{"compound": "C14 Laves phase ZrRe₂", "method": "GGA-PBE", "ΔH_f [eV/atom]": -0.4}
{"compound": "chalcopyrite magnesium silicon diphosphide", "method": "GGA-PBE", "ΔH_f [eV/atom]": -0.4}
{"compound": "TaWMo2S8", "space_group": "Cm", "method": "rev-vdW-DF2", "ΔH_f [eV/atom]": -1.1}
{"compound": "MgCd2Co3O6", "space_group": "Cm", "method": "GGA-PBE", "ΔH_f [eV/atom]": -1.0}
{"compound": "Ti₃CN₂", "space_group": "P3̄m1, #164", "method": "revPBE", "remark": "doubtful: it includes the strain energy of another functional's geometry", "ΔH_f [eV/atom]": -1.5}
{"compound": "HfTiGe₂Si₂", "space_group": "F222, #22", "method": "GGA-PBE", "ΔH_f [eV/atom]": -0.4}
{"compound": "In₃GaBi₄", "space_group": "I4̄2m, #121", "method": "PET-OMat-S (machine-learned potential)", "ΔH_f [eV/atom]": 0.0}
{"compound": "Pt₄Tl₂Bi₃I₃", "space_group": "Cm, #8", "method": "GGA-PBE", "remark": "doubtful: it includes the strain energy of another functional's geometry", "ΔH_f [eV/atom]": -0.3}
{"compound": "Mg₂Cd₂SeTe₃", "space_group": "Cm, #8", "method": "r²SCAN", "ΔH_f [eV/atom]": -0.9}
{"compound": "Mg₂ZnO₃", "space_group": "Immm, #71", "method": "SevenNet-0+D3(BJ) (machine-learned potential)", "ΔH_f [eV/atom]": -2.4}
{"compound": "MgZn3S3Se", "space_group": "Cm", "method": "TPSS", "remark": "doubtful: it includes the strain energy of another functional's geometry", "ΔH_f [eV/atom]": -0.9}
{"compound": "Sb₂S₃ (antimony(III) sulfide)", "space_group": "R3̄m, #166", "method": "PBE+D3", "ΔH_f [eV/atom]": -0.3, "observed": "Sb2S3 (stibnite, Pnma): formation enthalpy = -151.4 kJ/mol (298.15 K)"}
{"compound": "SnZnSe₂", "space_group": "R3m, #160", "system": "two-dimensional (2D) nanosheet, layer number N = 1", "method": "PBE+D3(BJ)", "ΔH_f [eV/atom]": -0.3}
{"compound": "HfSi₂N₄", "space_group": "I4̄2d, #122", "method": "GGA-PBE", "ΔH_f [eV/atom]": -1.2}
{"compound": "ZnTiO₂Cl₂", "space_group": "Pmm2, #25", "method": "MACE-MPA-0+D3(BJ) (machine-learned potential)", "ΔH_f [eV/atom]": -2.1}
{"compound": "InAlAsSb", "space_group": "P222₁, #17", "method": "GGA-PBE", "ΔH_f [eV/atom]": -0.2}
{"compound": "HgInGaTe₄", "space_group": "I4̄, #82", "method": "WC", "ΔH_f [eV/atom]": -0.3}
{"compound": "In₃GaSe₂S₂", "space_group": "Pm, #6", "method": "PBE+D3(BJ)", "ΔH_f [eV/atom]": -0.5}
{"compound": "CoAgCu₂", "space_group": "P6̄m2, #187", "method": "MACE-MPA-0 (machine-learned potential)", "ΔH_f [eV/atom]": 0.2}
{"compound": "FeNi₂Br₆", "space_group": "C2/m, #12", "method": "GGA-PBEsol", "remark": "doubtful: it includes the strain energy of another functional's geometry", "ΔH_f [eV/atom]": -0.6}
{"compound": "CuGaS₂ (copper thiogallate)", "space_group": "Pmn2₁, #31", "method": "PET-MAD-S 1.6 (machine-learned potential)", "ΔH_f [eV/atom]": -0.7}
{"compound": "TiPtSi", "space_group": "Pnma, #62", "method": "r²SCAN+SOC", "remark": "doubtful: it includes the strain energy of another functional's geometry", "ΔH_f [eV/atom]": -1.1}
{"compound": "NbWSn₂S₈", "space_group": "Cm, #8", "method": "PET-OMAD-S (machine-learned potential)", "remark": "doubtful: it includes the strain energy of another functional's geometry", "ΔH_f [eV/atom]": -0.5}
{"compound": "TiTaW₂", "space_group": "Cmm2, #35", "method": "DFT-LDA", "ΔH_f [eV/atom]": 0.0}
{"compound": "LuInAl₂O₆", "space_group": "R3, #146", "method": "AM05", "ΔH_f [eV/atom]": -2.8}
{"compound": "Y2Sc2Ga3N7", "space_group": "Imm2", "method": "GGA-PBEsol", "ΔH_f [eV/atom]": -1.1}
{"compound": "TaVNb2Se10", "space_group": "Pm", "method": "GGA-PBEsol", "ΔH_f [eV/atom]": -0.3}
{"compound": "ZnSnO₃ (zinc tin trioxide)", "space_group": "C2/m, #12", "method": "PBE+D3(BJ)", "remark": "doubtful: it includes the strain energy of another functional's geometry", "ΔH_f [eV/atom]": -1.5}
{"compound": "PbSnO₂", "space_group": "I4̄m2, #119", "method": "r²SCAN+rVV10", "ΔH_f [eV/atom]": -1.4}
{"compound": "ZrTiN₂", "space_group": "P6̄m2, #187", "method": "PET-OMat-S (machine-learned potential)", "ΔH_f [eV/atom]": -1.7}
{"compound": "In₃GaSb₄", "space_group": "P4̄3m, #215", "method": "GGA-PBE", "ΔH_f [eV/atom]": -0.1}
{"compound": "Ti₃W₃Al₂C₄", "space_group": "P3̄m1, #164", "method": "GGA-PBE", "ΔH_f [eV/atom]": -0.4}